With PET-OMat-S (machine-learned potential), we obtain for a neutral Ni-on-Al antisite in RuNiGaAl in Pmmm (32-atom cell, from the pure elements) an energy of formation of 1.5 eV.
With MACE-MPA-0 (machine-learned potential), we obtain for the neutral Vac_W defect (next to 1 Ge and 9 Si) in VW₄Ge₂Si₈ in Fmm2, No. 42 (45-atom cell, chemical potentials of the pure elements) an energy of formation of 2.7 eV.
Calculations on the neutral Ru_As defect in CsRu₂As₂ in I4/mmm, No. 139 (25-atom cell, chemical potentials of the pure elements) with DFT-HSE06 (remark: doubtful: it includes the strain energy of another functional's geometry) yield an energy of formation of 4.1 eV.
Calculations on the neutral V_Mo defect (next to 8 Mo) in NbMo₃ in P4/mmm, No. 123 (Nb-rich environment, 32 atoms per supercell) with r2SCAN+SOC yield an energy of formation of 4.3 eV.
With DFT-HSE06, we obtain for a neutral Cu interstitial in K2CdSn in Cmcm (32-atom cell, from the pure elements) (remark: doubtful: it includes the strain energy of another functional's geometry) an energy of formation of 1.3 eV.
With DFT-PBEsol, we obtain for the neutral Rh_Au defect in Rh₅AuIn₄ in P4/mmm, No. 123 (40-atom cell, chemical potentials of the pure elements) an energy of formation of 0.8 eV.
Calculations on a neutral Se-on-Te antisite (site 7 of 7) in WV3SeTe7 in R3m (36-atom cell, from the pure elements) with DFT-HSE06 (remark: doubtful: it includes the strain energy of another functional's geometry) yield an energy of formation of -0.7 eV.
Calculations on a neutral H vacancy (site 3 of 3) in RbKCaH4 in I4mm (35-atom cell, from the pure elements) with PET-OMat-S (machine-learned potential) yield an energy of formation of 1.1 eV.
Calculations on the neutral V_Si defect (next to 2 Ge and 2 Si) in ordered Ge₀.₃₇₅Si₀.₆₂₅ in P4̄m2, No. 115 (Ge-rich environment, 32 atoms per supercell) with DFT-HSE06 (remark: doubtful: it includes the strain energy of another functional's geometry) yield an energy of formation of 3.6 eV.
With DFT-HSE06, we obtain for the neutral Vac_V defect in Ca₂VIr₃ in P6₃/mmc, No. 194 (36-atom cell, chemical potentials of the pure elements) (remark: doubtful: it includes the strain energy of another functional's geometry) an energy of formation of 2.9 eV.
With DFT-r2SCAN, we obtain for the neutral V_C defect (next to 1 Hf and 5 Ti) in HfTi₃C₂Si₂ in Pm, No. 6 (32-atom cell, chemical potentials of the pure elements) an energy of formation of 2.7 eV.
With DFT-PBEsol, we obtain for the neutral Tl_Cs defect in CsMgTlF₄ in I4mm, No. 107 (35-atom cell, chemical potentials of the pure elements) an energy of formation of 2.3 eV.
With r2SCAN+D3(BJ)-ATM+SOC, we obtain for a neutral Sn vacancy (site 3 of 4) in AuCu7Sn8 in P-3m1 (48-atom cell, from the pure elements) (remark: doubtful: it includes the strain energy of another functional's geometry) an energy of formation of 1.8 eV.
Calculations on the neutral V_Se defect (site 2 of 3) in a sheet of ZrSnSe₄ (36-atom cell, chemical potentials of the pure elements) with DFT-PBEsol yield an energy of formation of 2.0 eV.
Calculations on the neutral Hᵢ defect in Pb₂Cd₂SnSe₅ in C2/m, No. 12 (30-atom cell, chemical potentials of the pure elements) with vdW-DF3-opt2 (remark: doubtful: it includes the strain energy of another functional's geometry) yield an energy of formation of 1.3 eV.
With SOGGA, we obtain for the neutral V_Si defect (site 1 of 2) in TaSi₃C₄ in Amm2, No. 38 (32-atom cell, chemical potentials of the pure elements) (remark: doubtful: it includes the strain energy of another functional's geometry) an energy of formation of 3.5 eV.
Calculations on the neutral V_P defect (site 1 of 3) in Ca₂Cu₆P₅ in I4/mmm, No. 139 (26-atom cell, chemical potentials of the pure elements) with DFT-r2SCAN yield an energy of formation of 1.7 eV.
Calculations on a neutral Al vacancy (next to 5 Al, 4 Co and 1 Sc) in ScCo4Al8 in I4/mmm (26-atom cell, from the pure elements) with SCAN+rVV10 (remark: doubtful: it includes the strain energy of another functional's geometry) yield an energy of formation of 2.5 eV.
With vdW-DF-cx, we obtain for the neutral Ga_Te defect in a sheet of ordered GaTe₀.₅Se₀.₅ (32-atom cell, chemical potentials of the pure elements) (remark: doubtful: it includes the strain energy of another functional's geometry) an energy of formation of 2.3 eV.
With DFT-PBEsol, we obtain for the neutral Geᵢ defect in Ca₃PdGe₃ in Cmcm, No. 63 (28-atom cell, chemical potentials of the pure elements) an energy of formation of 1.0 eV.
With DFT-HSE06, we obtain for the neutral In_P defect (site 4 of 6) in In₇GaP₆As₂ in Pm, No. 6 (32-atom cell, chemical potentials of the pure elements) (remark: doubtful: it includes the strain energy of another functional's geometry) an energy of formation of 2.7 eV.
Calculations on the neutral Fᵢ defect in HfSn₃S₆Se₂ in C2/m, No. 12 (24-atom cell, chemical potentials of the pure elements) with PET-MAD-S 1.6 (machine-learned potential) yield an energy of formation of -2.1 eV.
Calculations on the neutral V_Al defect (5-fold site) in La₂AuZn₄Al₃ in P4̄m2, No. 115 (30-atom cell, chemical potentials of the pure elements) with DFT-PBEsol yield an energy of formation of 1.6 eV.
Calculations on the neutral V_S defect (site 4 of 6) in HfSn₄S₆Se₄ in P3m1, No. 156 (45-atom cell, chemical potentials of the pure elements) with rVV10 yield an energy of formation of 1.2 eV.
With DFT-r2SCAN, we obtain for the neutral V_In defect (site 3 of 5) in ordered InP₀.₅As₀.₅ in Pmm2, No. 25 (32-atom cell, chemical potentials of the pure elements) (remark: doubtful) an energy of formation of 3.9 eV.
Calculations on a neutral Pd vacancy (site 6 of 7) in Pd11In5 in P2/m (32-atom cell, In-rich) with DFT-PBEsol yield an energy of formation of 0.6 eV.
With r2SCAN+SOC, we obtain for the neutral V_Sn defect in Mg₂TiSn in P4/mmm, No. 123 (32-atom cell, chemical potentials of the pure elements) (remark: doubtful: it includes the strain energy of another functional's geometry) an energy of formation of 2.7 eV.
Calculations on the neutral Ti_Pt defect (next to 2 Pt, 8 Si and 4 W) in TiWPt₂Si₄ in P4/mmm, No. 123 (32-atom cell, chemical potentials of the pure elements) with r2SCAN-L (remark: doubtful: it includes the strain energy of another functional's geometry) yield an energy of formation of 0.7 eV.
Calculations on the neutral Pb_S defect in PbCd₃SSe₃ in Pmm2, No. 25 (32-atom cell, chemical potentials of the pure elements) with DFT-PBEsol yield an energy of formation of 2.4 eV.
Calculations on a neutral Co-on-Ir antisite in Sc2IrCo in Fm-3m (32-atom cell, from the pure elements) with PET-OMat-S (machine-learned potential) yield an energy of formation of 1.5 eV.
Calculations on the neutral V_Ca defect in BaCaGeS₄ in P2₁/m, No. 11 (56-atom cell, chemical potentials of the pure elements) with r2SCAN+SOC (remark: doubtful: it includes the strain energy of another functional's geometry) yield an energy of formation of 7.5 eV.
Calculations on the neutral V_Ag defect (site 2 of 4) in Ag₅In₂Sn in Pmmm, No. 47 (32-atom cell, chemical potentials of the pure elements) with DFT-PBEsol yield an energy of formation of 0.1 eV.